Calculated properties

r2SCAN predicts that the (01-1) surface of PtSi3P2 [P1] (remark: may be polar) has a surface energy γ of 1.41 J/m^2. r2SCAN gives the (010) surface of Sc2TeSe2 [Immm] a surface energy γ of 0.35 J/m^2.